transition-state theory on r²SCAN+rVV10 gives the reaction [C4H12NSi]* + Hf(NMe2)4 → NMe2* + [C4H12NSi]Hf(NMe2)3* (Hf(NMe2)4 = tetrakis(dimethylamido)hafnium) at a full inhibitor layer of bis(dimethylamino)dimethylsilane (bound by SiMe2(NMe2)2 → SiC4H12N* + C2H6N*; 1.3 per nm²) on distorted bare cubic TaN(100) surface (1.54 nm² surface unit cell, gas-phase pressure of 10 Pa) (remark: not checked against measurements; from a constrained structure, not a true saddle; its electronic state is in doubt; the final products' energy is unknown; the ideal slab's distortion is peculiar to this cell; with estimated vibrations) a log10 of the net rate per site in s⁻¹, ignoring competing reactions (150 °C) of -37.1, a log10 of the net rate per site in s⁻¹, ignoring competing reactions (250 °C) of -31.6 and a log10 of the net rate per site in s⁻¹, ignoring competing reactions (350 °C) of -27.9.
transition-state theory on optB88-vdW//r²SCAN+rVV10 predicts that the reaction PH2(tBu) → PH(tBu)* + H* (PH2(tBu) = (tert-butyl)phosphine) on Ge(100)-(2×1) with H-Ge-Ge-H surface dimers (one H per dimer atom) (1.28 nm² surface unit cell, gas-phase pressure of 10 Pa) (remark: r2SCAN+rVV10 missed its lab check on sticking probabilities; the product can fall back, so it assumes a further step that takes 1 s) has a log10 of the net rate per site in s⁻¹, ignoring competing reactions (150 °C) of -8.5, a log10 of the net rate per site in s⁻¹, ignoring competing reactions (250 °C) of -9.4, a log10 of the net rate per site in s⁻¹, ignoring competing reactions (350 °C) of -10.0 and a log10 of the net rate per site in s⁻¹, ignoring competing reactions (450 °C) of -10.5.
transition-state theory on r²SCAN+rVV10 gives the reaction [C2H6N]* + RuCpEt(CO)2 → [C2H6N]Ru(C5H5)Et(CO)* + CO (RuCpEt(CO)2 = dicarbonyl(cyclopentadienyl)(ethyl)ruthenium) at a full inhibitor layer of bis(dimethylamino)dimethylsilane (bound by SiMe2(NMe2)2 → SiC4H12N* + C2H6N*; 1.1 per nm²) on bare TiN(100) (1.78 nm² cell, gas at 10 Pa) (remark: not checked against measurements; an unconfirmed saddle; its electronic state is in doubt; with estimated vibrations) a log10 of the net rate per site in s⁻¹, ignoring competing reactions (150 °C) of -21.7, a log10 of the net rate per site in s⁻¹, ignoring competing reactions (250 °C) of -18.0 and a log10 of the net rate per site in s⁻¹, ignoring competing reactions (350 °C) of -15.4.
transition-state theory on optB88-vdW//r²SCAN+rVV10 gives the reaction Ru(tmm)(CO)3 → Ru(tmm)(CO)2* + CO* (Ru(tmm)(CO)3 = tricarbonyl(trimethylenemethane)ruthenium) at a full inhibitor layer of diethyl sulfide (bound by Et2S → C2H5S* + C2H5*; 2.5 per nm²) on clean ruthenium (0001) surface (1.57 nm² surface unit cell, gas-phase pressure of 10 Pa) (remark: not checked against measurements; from a constrained structure, not a true saddle; the inhibitors move aside, over an unknown barrier; the top may be a constrained point on the way into the layer; with estimated vibrations) a log10 of the net rate per site in s⁻¹, ignoring competing reactions (150 °C) of -5.1, a log10 of the net rate per site in s⁻¹, ignoring competing reactions (250 °C) of -4.3 and a log10 of the net rate per site in s⁻¹, ignoring competing reactions (350 °C) of -3.7.
transition-state theory on HSE06-D3(BJ)//r²SCAN+rVV10 predicts that the reaction CoCp(CO)2 → Co(C5H5)(CO)* + CO (CoCp(CO)2 = dicarbonyl(cyclopentadienyl)cobalt) at a full inhibitor layer of acetic acid (bound by AcOH + OH* → C2H3O2* + H2O; 3.4 per nm²), less one molecule per cell, on amorphous SiO2 with 4.1 OH per nm² (1.45 nm² cell, gas at 10 Pa) (remark: not checked against measurements; a higher saddle may lie on the way; no saddle was found; one patch of a glass that a learned potential made; the products lie above the transition state; the slab has a lower form; with estimated vibrations) has a log10 of the net rate per site in s⁻¹, ignoring competing reactions (150 °C) of -14.7, a log10 of the net rate per site in s⁻¹, ignoring competing reactions (250 °C) of -11.7 and a log10 of the net rate per site in s⁻¹, ignoring competing reactions (350 °C) of -9.7.
transition-state theory on HSE06-D3(BJ)//r²SCAN+rVV10 gives the reaction MoF6 → MoF5* + F* at a full inhibitor layer of ethanol (bound by EtOH + OH* → C2H5O* + H2O; 5.4 per nm²), less one molecule per cell, on a-Al2O3 slab with 7.2 surface OH per nm² (1.11 nm² surface unit cell, gas-phase pressure of 10 Pa) (remark: not checked against measurements; one patch of a glass that a learned potential made; other bonds change too; the inhibitors move aside, over an unknown barrier; the product can fall back, so it assumes a further step that takes 1 s; the slab has a lower form; with estimated vibrations) a log10 of the net rate per site in s⁻¹, ignoring competing reactions (250 °C) of -9.4 and a log10 of the net rate per site in s⁻¹, ignoring competing reactions (400 °C) of -7.7.
transition-state theory on optB88-vdW//r²SCAN+rVV10 predicts that the reaction MoO2Cl2 → MoO2Cl* + Cl* at a full inhibitor layer of acetic acid (bound by AcOH → C2H3O2* + ½ H2; 7.2 per nm²), less one molecule per cell, on clean platinum (111) surface (1.67 nm² surface unit cell, gas-phase pressure of 10 Pa) (remark: not checked against measurements; an inhibitor lifts off the surface, over an unknown barrier; from a constrained structure, not a true saddle; includes a rearrangement of the surface; the inhibitors move aside, over an unknown barrier; the product can fall back, so it assumes a further step that takes 1 s; the top may be a constrained point on the way into the layer; with estimated vibrations) has a log10 of the net rate per site in s⁻¹, ignoring competing reactions (250 °C) of -6.6, a log10 of the net rate per site in s⁻¹, ignoring competing reactions (400 °C) of -8.0 and a log10 of the net rate per site in s⁻¹, ignoring competing reactions (550 °C) of -8.9.
transition-state theory on HSE06-D3(BJ)//r²SCAN+rVV10 predicts that the reaction N-H* + MoCl5 → N-MoCl4* + HCl on silicon (100)-(2×1) surface in which every dimer carries one NH2 group and one hydrogen atom (NH2 always on the same side of the row) (1.18 nm² surface unit cell, gas-phase pressure of 10 Pa) (remark: r2SCAN+rVV10 missed its lab check on sticking probabilities; a higher saddle may lie on the way; includes a rearrangement of the surface; its electronic state is in doubt; other bonds change too; the adsorbed by-product has given its proton to another atom; the adsorbed molecule has a nearly broken bond; the saddle covers only part of the step; the saddle may be that of another motion) has a log10 of the net rate per site in s⁻¹, ignoring competing reactions (150 °C) of -9.7, a log10 of the net rate per site in s⁻¹, ignoring competing reactions (250 °C) of -4.9, a log10 of the net rate per site in s⁻¹, ignoring competing reactions (350 °C) of -1.7 and a log10 of the net rate per site in s⁻¹, ignoring competing reactions (450 °C) of 0.4.
transition-state theory on optB88-vdW//r²SCAN+rVV10 predicts that the reaction [C6H6N]* + HfCp(OMe)3 → OMe* + [C6H6N]Hf(C5H5)(OMe)2 (HfCp(OMe)3 = (cyclopentadienyl)trimethoxohafnium) at a full inhibitor layer of aniline (bound by aniline + OH* → C6H6N* + H2O; 4.2 per nm²) on amorphous HfO2 with 6.7 OH per nm² (1.19 nm² cell, gas at 10 Pa) (remark: not checked against measurements; one patch of a glass that a learned potential made; with estimated vibrations) has a log10 of the net rate per site in s⁻¹, ignoring competing reactions (150 °C) of -16.8, a log10 of the net rate per site in s⁻¹, ignoring competing reactions (250 °C) of -14.9 and a log10 of the net rate per site in s⁻¹, ignoring competing reactions (350 °C) of -13.6.
transition-state theory on rev-vdW-DF2//r²SCAN+rVV10 predicts that the reaction [C8H17O3P]H* + Hf(NMe2)4 → [C8H17O3P]Hf(NMe2)3* + HNMe2 (Hf(NMe2)4 = tetrakis(dimethylamido)hafnium) at a full inhibitor layer of octylphosphonic acid (bound by OctPO3H2 → PC8H18O3* + ½ H2; 5.4 per nm²), less one molecule per cell, on clean tungsten (110) surface (1.48 nm² surface unit cell, gas-phase pressure of 10 Pa) (remark: not checked against measurements; from a constrained structure, not a true saddle; the final products' energy is unknown; the reference layer relaxed to a lower form; with estimated vibrations) has a log10 of the net rate per site in s⁻¹, ignoring competing reactions (150 °C) of -73.2, a log10 of the net rate per site in s⁻¹, ignoring competing reactions (250 °C) of -60.5 and a log10 of the net rate per site in s⁻¹, ignoring competing reactions (350 °C) of -51.8.
transition-state theory on optB88-vdW//r²SCAN+rVV10 predicts that the reaction [C8H18O3P]* + Ru(tmm)(CO)3 → [C8H18O3P]Ru(tmm)(CO)2* + CO (Ru(tmm)(CO)3 = tricarbonyl(trimethylenemethane)ruthenium) at a full inhibitor layer of octylphosphonic acid (bound by OctPO3H2 + NH2* → PC8H18O3* + NH3; 4.3 per nm²), less one molecule per cell, on amorphous Si3N4 with 4.3 NH2 and 4.3 NH per nm² (1.16 nm² cell, gas at 10 Pa) (remark: not checked against measurements; a lower path may exist; a structure isn't fully relaxed; energies may be too low, as the slab itself rearranged; from a constrained structure, not a true saddle; its edge-sharing tetrahedra may be unusually reactive; one patch of a glass that a learned potential made; the final products' energy is unknown; the reference layer relaxed to a lower form; the slab has a lower form; with estimated vibrations) has a log10 of the net rate per site in s⁻¹, ignoring competing reactions (150 °C) of -52.2, a log10 of the net rate per site in s⁻¹, ignoring competing reactions (250 °C) of -42.3 and a log10 of the net rate per site in s⁻¹, ignoring competing reactions (350 °C) of -35.5.
transition-state theory on r²SCAN+rVV10 gives the reaction Cu(hfac)2 → Cu(hfac)* + hfac* (Cu(hfac)2 = bis(hexafluoroacetylacetonato)copper) at a full inhibitor layer of aniline (bound by aniline → C6H6N* + ½ H2; 5.4 per nm²) on clean copper (111) surface (1.48 nm² surface unit cell, gas-phase pressure of 10 Pa) (remark: not checked against measurements; a lower path may exist; an inhibitor lifts off the surface, over an unknown barrier; crowded by its periodic images; from a constrained structure, not a true saddle; includes a rearrangement of the surface; the final products' energy is unknown; the inhibitors move aside, over an unknown barrier; with estimated vibrations) a log10 of the net rate per site in s⁻¹, ignoring competing reactions (150 °C) of -66.6, a log10 of the net rate per site in s⁻¹, ignoring competing reactions (250 °C) of -54.1 and a log10 of the net rate per site in s⁻¹, ignoring competing reactions (350 °C) of -45.5.